With DFT-PBEsol, we obtain for YSn [Cmcm, #63] a phonon-limited resistivity along the most conductive direction at room temperature of 14.53 uOhm cm, a resistivity anisotropy ρ_max/ρ_min of 4.92, a phonon-limited electrical resistivity at 77 K from the Ziman formula of 5.05 uOhm cm, a phonon-limited temperature coefficient of resistivity α (300 K) of 0.35 % per K, a Drude transport lifetime τtr at room temperature of 13.7 fs and a plasma frequency (PBEsol) of 3.58 eV.

Calculations on TiTaRu2 [Fm-3m, #225] with DFT-PBEsol yield a phonon-limited resistivity along the most conductive direction at room temperature of 38.02 uOhm cm, a resistivity anisotropy ρ_max/ρ_min of 1.00, a phonon-limited electrical resistivity at 77 K from the Ziman formula of 5.92 uOhm cm, a phonon-limited temperature coefficient of resistivity α (300 K) of 0.36 % per K, a Drude transport lifetime τtr at room temperature of 5.0 fs and a plasma frequency (PBEsol) of 5.05 eV.